Simulation summary

DFT (LDA) predicts that Li6VBr2Cl6 in Fm-3m, #225 has a net moment of 0.20 μB per atom. DFT-r2SCAN predicts that the (11-20) surface of CoFe in R-3m (8.9 Å film) has a net moment of 2.37 μB per atom. DFT-PBEsol gives the (11-20) surface of MnBi in P63/mmc (6.3 Å film) a net moment of 1.81 μB per atom. DFT-PBEsol predicts that CoNiO3 in R3c has a net moment of 0.19 μB per atom. DFT-PBEsol gives iron sesquioxide in R-3c, #167 a net moment of 0.40 μB per atom. When Fe2O3 (γ, defect spinel, Fd-3m) is measured, the saturation moment per atom is 0.5 μB. rSCAN predicts that a (001) film of FeCo3 (about 8 Å thick ({111} on the underlying cubic axes), with Cu for the outermost Fe) has a net moment of 1.36 μB per atom. DFT-r2SCAN gives a (010) film of FeNiB2 (about 7 Å thick (on the ordered crystal's own axes), with Mn for the outermost Fe) a net moment of 0.58 μB per atom. DFT-r2SCAN gives the (11-20) NaCrSe2 surface in R-3m, #166 (3.7 Å film) a net moment of 0.75 μB per atom. DFT-PBEsol predicts that dhcp cobalt metal in P63/mmc, #194 has a net moment of 1.61 μB per atom. In the lab, Co (phase not stated) shows a saturation moment per atom of 1.72 μB (saturation, low temperature). DFT-PBE predicts that Fe6AsP2 in P-6, #174 has a net moment of 1.02 μB per atom. DFT (LDA) predicts that a (0001) film of FeCo2 (about 12 Å thick ({111} on the underlying cubic axes)) has a net moment of 1.91 μB per atom. DFT-PBEsol predicts that Rh2CoNiTi4 in P4/mmm has a net moment of 0.14 μB per atom. DFT-r2SCAN predicts that the (101) SrCo2P2 surface in I4/mmm, #139 (10.6 Å film) has a net moment of 0.03 μB per atom. PBEsol0 gives HfTiV2O8 in Pm, #6 a net moment of 0.17 μB per atom. DFT-r2SCAN predicts that a sheet of VSnS4 in P2/m, #10 (3 layers) has a net moment of 0.15 μB per atom. DFT (LDA) gives the (110) elemental iron surface in Im-3m, #229 (13.6 Å film) a net moment of 2.02 μB per atom. DFT (LDA) predicts that MnZn in Pm-3m, #221 has a net moment of 1.36 μB per atom. DFT-PBEsol predicts that the (11-20) CoCu surface in R-3m, #166 (6.1 Å film) has a net moment of 0.84 μB per atom. DFT-PBEsol gives the (111) nickel surface (4.0 Å film) a net moment of 0.66 μB per atom. DFT-r2SCAN gives Li2MnFeAs2O8 in Pmc21 (remark: not the ground state) a net moment of 0.64 μB per atom. rev-vdW-DF2 predicts that a sheet of CrSeTe in P3m1, #156 (1 layer) has a net moment of 0.79 μB per atom. DFT-PBE predicts that the (110) TiNi2AuZn2 surface in P4mm, #99 (8.4 Å film) has a net moment of 0.02 μB per atom. DFT-PBEsol gives Fe2Co3NiO8 in R-3m (remark: doubtful) a net moment of 0.50 μB per atom. RPBE gives CoNiCu in P3m1, #156 a net moment of 0.73 μB per atom. WC predicts that the (110) CoCuAl surface in F-43m, #216 (5.8 Å film) has a net moment of 0.24 μB per atom. LDA+U predicts that the (11-20) surface of NiP2O6 in P-31m (6.7 Å film) (remark: not the ground state) has a net moment of 0.22 μB per atom. BLYP gives MnCoSi in Pnma, #62 a net moment of 1.07 μB per atom. DFT-PBE predicts that the (001) surface of Na4IrO4 in I4/m (7.1 Å film) (remark: doubtful) has a net moment of 0.33 μB per atom. DFT-PBE predicts that a sheet of FeNiS2 has a net moment of 0.31 μB per atom. DFT-PBE gives the (0001) Fe3Co2 surface in R-3m, #166 (12.3 Å film) a net moment of 2.29 μB per atom. DFT (LDA) gives the (111) L12 PtNi3 surface (8.4 Å film) a net moment of 0.59 μB per atom. LDA+U predicts that a sheet of H2NiO2 in P-3m1, #164 (1 layer) has a net moment of 0.40 μB per atom.